First-principles data

1. Al$_{3}$GaSb$_{4}$ (space group P-43m, no. 215): PET-OMat-S (machine-learned potential) maximum zone-centre vibrational frequency of the computational cell 321.2 cm^-1, mixing energy relative to GaSb and AlSb in the F-43m structure 1.721 meV atom⁻¹
2. monoclinic InTaO$_{4}$, Ta$_{In}$[0], supercell size: 24 atoms: GGA-PBE (remark: doubtful) net magnetic moment of the simulation cell (spin only) 0.424 μ_B, largest atomic spin magnetic moment 0.201 μ_B
3. TiReS$_{4}$, Bi$_{Re}$ in a sheet, biaxial strain ε$_{∥}$ = -0.75%, Bi doping level 25%: GGA-PBE (remark: doubtful) vacuum work function 5.78 eV
4. PtNiSi$_{2}$ (space group Pmc2$_{1}$, no. 26): DFT-LDA E$_{form}$ -0.67 eV atom⁻¹
5. In$_{3}$Ga$_{3}$PAs$_{5}$ (space group P3m1, no. 156): GGA-PBE calculated HOMO-LUMO gap 0.000 eV
6. Co2ZrSi2 (space group I4/mmm), (100) surface, 3.7 Å film: GGA-PBEsol specific surface energy 2.66 J/m2
7. t-Te, (0001) surface plane, film thickness 7.9 Å: GGA-PBEsol vacuum work function 4.66 eV; vs observed: Te (P3121): work function = 4.7 eV (contact potential)
8. C15 NbCo2 (space group Fd-3m), neutral Co vacancy, 24-atom cell, Nb-rich: GGA-PBE formation energy E$_{f}$ 1.82 eV
9. K$_{3}$P (space group P6$_{3}$/mmc, no. 194), V$_{K}$[0] (9-fold site), 24-atom supercell, K-rich conditions: DFT-LDA formation energy E$_{f}$ 1.25 eV
10. Al2TeSe (space group P-6m2): r2SCAN+D4 compression modulus 26 GPa
11. BaCdO2 (space group P4/mmm): r2SCAN meta-GGA (remark: doubtful: it includes the strain energy of another functional's geometry) mixing energy relative to BaO and CdO in the Fm-3m structure 227.3 meV atom⁻¹
12. MoWO$_{6}$ (space group P4mm, no. 99), vanadium-for-Mo substitution, 1/4 substitution: GGA-PBE (remark: doubtful) net magnetic moment of the simulation cell (spin only) 0.108 μ_B, largest atomic spin magnetic moment 0.007 μ_B
13. Ca2PbO4 (space group Pbam), neutral Pb vacancy, 28-atom cell: PBEsol+U+D3 net magnetic moment of the simulation cell (spin only) 4 μ_B, largest atomic spin magnetic moment 0.710 μ_B
14. Ba3NBi (space group P63/mmc): GGA-PBE maximum zone-centre vibrational frequency of the computational cell 421.9 cm^-1
15. Ba$_{2}$NbTiO$_{6}$ (space group P4/mmm, no. 123), La$_{Ba}$, 12.5% La doping: GGA-PBE electronic density of states near the Fermi level (within about 0.4 eV) 0.249 states/eV per atom
16. InTe (space group P6$_{3}$/mmc, no. 194), nanosheet, thickness of 3 layers: DFT-LDA electron affinity 4.56 eV
17. SnGe$_{3}$Te$_{4}$ (space group Cm, no. 8), (010) surface plane, film thickness 4.2 Å: PET-OMAD-S (machine-learned potential) specific surface energy 0.27 J/m2
18. SrIrP (space group P2$_{1}$3, no. 198), V$_{P}$[0], supercell size: 24 atoms: vdW-DF electronic density of states near the Fermi level (within about 0.4 eV) 0.420 states/eV per atom
19. Y$_{2}$BiO$_{2}$ (space group I4/mmm, no. 139): GGA-PBE electronic density of states near the Fermi level (within about 0.4 eV) 0.126 states/eV per atom
20. ordered Sb$_2$S$_{0.5}$Se$_{0.5}$Te$_2$ (space group #6), two-dimensional structure, 2-layer: HSE06@PBE (remark: doubtful) electron affinity 4.91 eV
21. M'-YTaO$_{4}$, Hf$_{Y}$, 12.5% Hf doping: GGA-PBEsol unit-cell parameter a 5.087 Å, b-axis length 5.400 Å, cell parameter along the c axis 5.258 Å, average nearest-neighbor distance at the 8-coordinate dopant site 2.224 Å, change in average atomic volume -1.315 %
22. Mg$_{3}$Zn$_{2}$HgO$_{6}$ (space group C2, no. 5), (100) surface plane, film thickness 4.9 Å: PET-OMAD-S+D3(BJ) (machine-learned potential) specific surface energy 1.49 J/m2
23. SrZnNF (space group P4/nmm, no. 129), (100) surface plane, film thickness 5.5 Å: GGA-PBEsol IP 3.55 eV
24. SnSb (space group I-4m2), (100) surface, 11.9 Å film: GGA-PBEsol electronic density of states near the Fermi level (within about 0.2 eV) 0.452 states/eV per atom